{"formula": "hydroxylated α-Al2O3(1-102) substrate with 4.1 × 10¹⁴ terminal and 4.1 × 10¹⁴ bridging OH groups per cm²", "case": "surface O atom (bonded to 2 H and Al; donating 2 H bonds to O; level with the adsorbate-free surface's top heavy atom) beside reacted H2S (split into SH (on Al) and H (on O)), coverage 0.82 per nm²", "xc": "r2SCAN+rVV10", "remark": "other products may be lower", "smallest bond length d(O–H) [angstrom]": 0.99, "largest bonded O–H distance [angstrom]": 1.01, "r(O-Al) [angstrom]": 1.90, "minimum hydrogen–acceptor distance in hydrogen bonds donated to oxygen [angstrom]": 1.57}
{"formula": "hydroxylated (010) surface of β-Ga2O3 with OH densities of 5.8 nm⁻² (terminal) and 5.8 nm⁻² (bridging)", "case": "surface O atom (bonded to 2 H and Ga; donating 2 H bonds to O; 0.1 Å below the adsorbate-free surface's top heavy atom) beside reacted MoF6 (split into F5MoO (with O from the slab, on Ga) and F (on Ga)), coverage 0.73 per nm²", "xc": "r2SCAN+rVV10", "remark": "other products may be lower", "smallest bond length d(O–H) [angstrom]": 1.00, "largest bonded O–H distance [angstrom]": 1.08, "r(O-Ga) [angstrom]": 1.85, "minimum hydrogen–acceptor distance in hydrogen bonds donated to oxygen [angstrom]": 1.37}
{"formula": "hexagonal La2O3(0001) hydroxylated to 10.0 OH groups/nm²", "case": "surface O atom (bonded to 2 H and La; donating an H bond to O; 0.1 Å above the adsorbate-free surface's top heavy atom) beside intact adsorbed acetylacetone (enol), coverage 0.83 per nm²", "xc": "r2SCAN+rVV10", "remark": "one of several forms of this termination; the surface is metastable, as it has a lower form; at best metastable, as a reacted form is lower; a bond of the surface opens", "smallest bond length d(O–H) [angstrom]": 0.96, "largest bonded O–H distance [angstrom]": 1.03, "r(O-La) [angstrom]": 2.77, "d(H···O) of the donated H-bond [angstrom]": 1.57}
{"formula": "amorphous HfO2 with 6.7 OH groups/nm²", "case": "surface O atom (bonded to 2 H and Hf; donating 2 H bonds to O; 1.5 Å below the adsorbate-free surface's top heavy atom) beside adsorbed atomic S, coverage 0.84 per nm²", "xc": "r2SCAN+rVV10", "remark": "one small patch, and a learned potential made the glass; a bond of the surface opens", "smallest bond length d(O–H) [angstrom]": 0.98, "largest bonded O–H distance [angstrom]": 1.01, "r(O-Hf) [angstrom]": 2.18, "minimum hydrogen–acceptor distance in hydrogen bonds donated to oxygen [angstrom]": 1.67}